Computed values

With binary-encounter-Bethe (BEB) theory on Hartree-Fock orbitals with an ωB97M-V threshold, we obtain for gaseous NbI (name: niobium monoiodide) (remark: not checked against measurements) a total electron impact ionisation cross-section at 8 eV of 0.212 Å² and a total electron impact ionisation cross-section at 10 eV of 1.06 Å².
With binary-encounter-Bethe (BEB) theory on G0W0 levels//ωB97X-D3(BJ), we obtain for gaseous MoMe5 (name: pentamethylmolybdenum) (remark: not checked against measurements) a total electron impact ionisation cross-section at 8 eV of 0.0690 Å², a total electron impact ionisation cross-section at 10 eV of 0.446 Å², a total electron impact ionisation cross-section at 12 eV of 1.75 Å², a total electron impact ionisation cross-section at 15 eV of 4.67 Å², a total electron impact ionisation cross-section at 20 eV of 10.4 Å² and a total electron impact ionisation cross-section at 30 eV of 17.8 Å².
Calculations on gaseous Cu(nacnac)(SMe2) (name: (dimethyl sulfide)(N,N'-dimethyl-2,4-pentanediiminato)copper) with binary-encounter-Bethe (BEB) theory on G0W0 levels//ωB97X-D3(BJ) (remark: not checked against measurements) yield a total electron impact ionisation cross-section at 8 eV of 0.658 Å², a total electron impact ionisation cross-section at 10 eV of 1.85 Å², a total electron impact ionisation cross-section at 12 eV of 3.46 Å², a total electron impact ionisation cross-section at 15 eV of 7.01 Å², a total electron impact ionisation cross-section at 20 eV of 15.1 Å² and a total electron impact ionisation cross-section at 30 eV of 26.8 Å².
Calculations on gaseous WMe5 (name: pentamethyltungsten) with binary-encounter-Bethe (BEB) theory on G0W0 levels//ωB97X-D3(BJ) (remark: not checked against measurements) yield a total electron impact ionisation cross-section at 8 eV of 0.175 Å², a total electron impact ionisation cross-section at 10 eV of 0.610 Å², a total electron impact ionisation cross-section at 12 eV of 1.82 Å², a total electron impact ionisation cross-section at 15 eV of 4.77 Å², a total electron impact ionisation cross-section at 20 eV of 10.5 Å² and a total electron impact ionisation cross-section at 30 eV of 18.0 Å².
Calculations on gaseous Hf(NMe2)2(OMe) (name: bis(dimethylamido)(methoxo)hafnium) with binary-encounter-Bethe (BEB) theory on G0W0 levels//ωB97X-D3(BJ) (remark: not checked against measurements) yield a total electron impact ionisation cross-section at 8 eV of 0.704 Å², a total electron impact ionisation cross-section at 10 eV of 1.83 Å², a total electron impact ionisation cross-section at 12 eV of 3.32 Å², a total electron impact ionisation cross-section at 15 eV of 6.07 Å², a total electron impact ionisation cross-section at 20 eV of 12.1 Å² and a total electron impact ionisation cross-section at 30 eV of 20.4 Å².
With binary-encounter-Bethe (BEB) theory on Hartree-Fock orbitals with an ωB97M-V threshold, we obtain for gaseous Pt(CO)2(py) (name: dicarbonyl(pyridine)platinum) (remark: not checked against measurements) a total electron impact ionisation cross-section at 8 eV of 0.0476 Å², a total electron impact ionisation cross-section at 10 eV of 0.733 Å², a total electron impact ionisation cross-section at 12 eV of 1.99 Å², a total electron impact ionisation cross-section at 15 eV of 4.21 Å², a total electron impact ionisation cross-section at 20 eV of 8.35 Å² and a total electron impact ionisation cross-section at 30 eV of 15.4 Å².
Calculations on gaseous InMe(iPr) (name: isopropyl(methyl)indium) with binary-encounter-Bethe (BEB) theory on G0W0 levels//ωB97X-D3(BJ) (remark: not checked against measurements) yield a total electron impact ionisation cross-section at 8 eV of 0.242 Å², a total electron impact ionisation cross-section at 10 eV of 0.907 Å², a total electron impact ionisation cross-section at 12 eV of 1.62 Å², a total electron impact ionisation cross-section at 15 eV of 3.59 Å², a total electron impact ionisation cross-section at 20 eV of 7.47 Å² and a total electron impact ionisation cross-section at 30 eV of 12.8 Å².
Calculations on gaseous MnCp(CO)2(N2) (name: dicarbonyl(cyclopentadienyl)(dinitrogen)manganese) with binary-encounter-Bethe (BEB) theory on G0W0 levels//ωB97X-D3(BJ) (remark: not checked against measurements) yield a total electron impact ionisation cross-section at 8 eV of 0.0924 Å², a total electron impact ionisation cross-section at 10 eV of 0.729 Å², a total electron impact ionisation cross-section at 12 eV of 1.69 Å², a total electron impact ionisation cross-section at 15 eV of 3.36 Å², a total electron impact ionisation cross-section at 20 eV of 7.96 Å² and a total electron impact ionisation cross-section at 30 eV of 15.5 Å².
With binary-encounter-Bethe (BEB) theory on G0W0 levels//ωB97X-D3(BJ), we obtain for gaseous Rh(NH2)2 (name: diamidorhodium) (remark: not checked against measurements) a total electron impact ionisation cross-section at 8 eV of 0.00550 Å², a total electron impact ionisation cross-section at 10 eV of 0.654 Å², a total electron impact ionisation cross-section at 12 eV of 1.81 Å², a total electron impact ionisation cross-section at 15 eV of 3.58 Å², a total electron impact ionisation cross-section at 20 eV of 6.35 Å² and a total electron impact ionisation cross-section at 30 eV of 9.91 Å².
Calculations on gaseous Zn(NEtMe) (name: (ethylmethylamido)zinc) with binary-encounter-Bethe (BEB) theory on G0W0 levels//ωB97X-D3(BJ) (remark: not checked against measurements) yield a total electron impact ionisation cross-section at 8 eV of 0.0762 Å², a total electron impact ionisation cross-section at 10 eV of 0.744 Å², a total electron impact ionisation cross-section at 12 eV of 1.41 Å², a total electron impact ionisation cross-section at 15 eV of 2.92 Å², a total electron impact ionisation cross-section at 20 eV of 5.93 Å² and a total electron impact ionisation cross-section at 30 eV of 10.3 Å².
With binary-encounter-Bethe (BEB) theory on Hartree-Fock orbitals with an ωB97M-V threshold, we obtain for gaseous CrO2(NMe2)2 (name: bis(dimethylamido)dioxochromium) (remark: not checked against measurements; its ionization threshold is unsure) a total electron impact ionisation cross-section at 8 eV of 0.0251 Å², a total electron impact ionisation cross-section at 10 eV of 0.392 Å², a total electron impact ionisation cross-section at 12 eV of 0.804 Å², a total electron impact ionisation cross-section at 15 eV of 1.86 Å², a total electron impact ionisation cross-section at 20 eV of 5.59 Å² and a total electron impact ionisation cross-section at 30 eV of 12.0 Å².
With binary-encounter-Bethe (BEB) theory on G0W0 levels//ωB97X-D3(BJ), we obtain for gaseous Mn(CO)2 (name: dicarbonylmanganese) (remark: not checked against measurements) a total electron impact ionisation cross-section at 8 eV of 0.261 Å², a total electron impact ionisation cross-section at 10 eV of 0.832 Å², a total electron impact ionisation cross-section at 12 eV of 1.42 Å², a total electron impact ionisation cross-section at 15 eV of 2.22 Å², a total electron impact ionisation cross-section at 20 eV of 4.25 Å² and a total electron impact ionisation cross-section at 30 eV of 7.36 Å².
With binary-encounter-Bethe (BEB) theory on G0W0 levels//ωB97X-D3(BJ), we obtain for gaseous Ta(SH)3 (name: tris(sulfanyl)tantalum) (remark: not checked against measurements; a ground state's spin is unsure) a total electron impact ionisation cross-section at 8 eV of 0.142 Å², a total electron impact ionisation cross-section at 10 eV of 0.750 Å², a total electron impact ionisation cross-section at 12 eV of 2.08 Å², a total electron impact ionisation cross-section at 15 eV of 5.04 Å², a total electron impact ionisation cross-section at 20 eV of 9.60 Å² and a total electron impact ionisation cross-section at 30 eV of 15.0 Å².
With binary-encounter-Bethe (BEB) theory on Hartree-Fock orbitals with an ωB97M-V threshold, we obtain for gaseous Zr(vinyl)(NMe2)3 (name: tris(dimethylamido)(vinyl)zirconium) (remark: not checked against measurements) a total electron impact ionisation cross-section at 8 eV of 0.0423 Å², a total electron impact ionisation cross-section at 10 eV of 1.03 Å², a total electron impact ionisation cross-section at 12 eV of 2.62 Å², a total electron impact ionisation cross-section at 15 eV of 5.58 Å², a total electron impact ionisation cross-section at 20 eV of 12.3 Å² and a total electron impact ionisation cross-section at 30 eV of 22.5 Å².
Calculations on gaseous LaMe2 (name: dimethyllanthanum) with binary-encounter-Bethe (BEB) theory on G0W0 levels//ωB97X-D3(BJ) (remark: not checked against measurements) yield a total electron impact ionisation cross-section at 8 eV of 1.38 Å², a total electron impact ionisation cross-section at 10 eV of 2.82 Å², a total electron impact ionisation cross-section at 12 eV of 4.19 Å², a total electron impact ionisation cross-section at 15 eV of 6.42 Å², a total electron impact ionisation cross-section at 20 eV of 9.42 Å² and a total electron impact ionisation cross-section at 30 eV of 12.9 Å².
With binary-encounter-Bethe (BEB) theory on G0W0 levels//ωB97X-D3(BJ), we obtain for gaseous GaCpMe (name: (cyclopentadienyl)(methyl)gallium) (remark: not checked against measurements) a total electron impact ionisation cross-section at 8 eV of 0.168 Å², a total electron impact ionisation cross-section at 10 eV of 0.986 Å², a total electron impact ionisation cross-section at 12 eV of 2.09 Å², a total electron impact ionisation cross-section at 15 eV of 4.25 Å², a total electron impact ionisation cross-section at 20 eV of 8.38 Å² and a total electron impact ionisation cross-section at 30 eV of 14.1 Å².
With binary-encounter-Bethe (BEB) theory on G0W0 levels//ωB97X-D3(BJ), we obtain for gaseous Ru(PhEt)(C4H6) (name: (butadiene)(ethylbenzene)ruthenium) (remark: not checked against measurements) a total electron impact ionisation cross-section at 8 eV of 0.518 Å², a total electron impact ionisation cross-section at 10 eV of 2.30 Å², a total electron impact ionisation cross-section at 12 eV of 4.52 Å², a total electron impact ionisation cross-section at 15 eV of 9.13 Å², a total electron impact ionisation cross-section at 20 eV of 17.5 Å² and a total electron impact ionisation cross-section at 30 eV of 29.2 Å².
With binary-encounter-Bethe (BEB) theory on Hartree-Fock orbitals with an ωB97M-V threshold, we obtain for gaseous MgCp(NEt2) (name: (cyclopentadienyl)(diethylamido)magnesium) (remark: not checked against measurements) a total electron impact ionisation cross-section at 8 eV of 0.271 Å², a total electron impact ionisation cross-section at 10 eV of 1.22 Å², a total electron impact ionisation cross-section at 12 eV of 2.50 Å², a total electron impact ionisation cross-section at 15 eV of 4.90 Å², a total electron impact ionisation cross-section at 20 eV of 10.5 Å² and a total electron impact ionisation cross-section at 30 eV of 18.7 Å².
With binary-encounter-Bethe (BEB) theory on G0W0 levels//ωB97X-D3(BJ), we obtain for gaseous SbMe2 (name: dimethylantimony) (remark: not checked against measurements) a total electron impact ionisation cross-section at 8 eV of 0.0626 Å², a total electron impact ionisation cross-section at 10 eV of 0.630 Å², a total electron impact ionisation cross-section at 12 eV of 1.58 Å², a total electron impact ionisation cross-section at 15 eV of 3.07 Å², a total electron impact ionisation cross-section at 20 eV of 5.95 Å² and a total electron impact ionisation cross-section at 30 eV of 9.52 Å².
With binary-encounter-Bethe (BEB) theory on G0W0 levels//ωB97X-D3(BJ), we obtain for gaseous TaCl3I (name: trichloroiodotantalum) (remark: not checked against measurements) a total electron impact ionisation cross-section at 8 eV of 0.0845 Å², a total electron impact ionisation cross-section at 10 eV of 0.335 Å², a total electron impact ionisation cross-section at 12 eV of 1.10 Å², a total electron impact ionisation cross-section at 15 eV of 4.11 Å², a total electron impact ionisation cross-section at 20 eV of 9.33 Å² and a total electron impact ionisation cross-section at 30 eV of 15.6 Å².
Calculations on gaseous Si(iPr)3 (name: triisopropylsilicon) with binary-encounter-Bethe (BEB) theory on G0W0 levels//ωB97X-D3(BJ) (remark: not checked against measurements) yield a total electron impact ionisation cross-section at 8 eV of 0.144 Å², a total electron impact ionisation cross-section at 10 eV of 0.610 Å², a total electron impact ionisation cross-section at 12 eV of 1.53 Å², a total electron impact ionisation cross-section at 15 eV of 4.83 Å², a total electron impact ionisation cross-section at 20 eV of 12.1 Å² and a total electron impact ionisation cross-section at 30 eV of 22.4 Å².
With binary-encounter-Bethe (BEB) theory on G0W0 levels//ωB97X-D3(BJ), we obtain for gaseous Cr(CO)4(PMe3) (name: tetracarbonyl(trimethylphosphine)chromium) (remark: not checked against measurements) a total electron impact ionisation cross-section at 8 eV of 0.297 Å², a total electron impact ionisation cross-section at 10 eV of 1.07 Å², a total electron impact ionisation cross-section at 12 eV of 2.01 Å², a total electron impact ionisation cross-section at 15 eV of 3.98 Å², a total electron impact ionisation cross-section at 20 eV of 10.1 Å² and a total electron impact ionisation cross-section at 30 eV of 19.5 Å².
With binary-encounter-Bethe (BEB) theory on G0W0 levels//ωB97X-D3(BJ), we obtain for gaseous YH(tBu)2 (name: bis(tert-butyl)hydridoyttrium) (remark: not checked against measurements) a total electron impact ionisation cross-section at 8 eV of 0.258 Å², a total electron impact ionisation cross-section at 10 eV of 1.64 Å², a total electron impact ionisation cross-section at 12 eV of 3.16 Å², a total electron impact ionisation cross-section at 15 eV of 6.52 Å², a total electron impact ionisation cross-section at 20 eV of 13.4 Å² and a total electron impact ionisation cross-section at 30 eV of 22.6 Å².
Calculations on gaseous TiCl(NMe2)2 (name: chlorobis(dimethylamido)titanium) with binary-encounter-Bethe (BEB) theory on G0W0 levels//ωB97X-D3(BJ) (remark: not checked against measurements) yield a total electron impact ionisation cross-section at 8 eV of 0.0592 Å², a total electron impact ionisation cross-section at 10 eV of 0.571 Å², a total electron impact ionisation cross-section at 12 eV of 1.60 Å², a total electron impact ionisation cross-section at 15 eV of 4.30 Å², a total electron impact ionisation cross-section at 20 eV of 9.77 Å² and a total electron impact ionisation cross-section at 30 eV of 17.5 Å².